When neutral V_Ca in C15 CaAl2 (space group Fd-3m) (Al-rich limit, 24-atom supercell) is calculated with r²SCAN (remark: doubtful), the formation energy is 1.15 eV.
When MoSeTe (space group P63mc) is calculated with rVV10, the mean electron effective mass is 0.58 m_e.
As measured, the (10-10) surface of Os (P63/mmc) has a work function of 5.34 eV (single crystal, (10-10) face). When the (10-10) surface of Os (space group P63/mmc) (14.2 Å film) is calculated with PBEsol, the work function is 5.23 eV.
We ran vdW-DF-C09 on neutral V_As in AlBAsSb (space group R3m) (28-atom supercell, elemental reference states) (remark: doubtful: it includes the strain energy of another functional's geometry) and found that its formation energy is 2.96 eV.
We ran PET-OMAD-S (machine-learned potential) on the (110) surface of rock-salt SrS (space group Fm-3m) (12.8 Å film) and found that its surface energy is 0.88 J/m2.
We ran PET-OMat-S (machine-learned potential) on the (110) surface of L10 FePt (space group P4/mmm) (11.4 Å film) and found that its surface energy is 2.23 J/m2.
When the Ga4AlAs5 (100) surface (space group I-4) (slab thickness = 9.0 Å) is calculated with PBEsol, the mean distance to the nearest neighbour is 2.507 Å, the distance between the film's outermost nuclei is 7.847 Å and the shortest distance between two atoms is 2.450 Å.
We ran PBEsol on InSc3O6 (space group R3) and found that its mean electron effective mass is 0.58 m_e.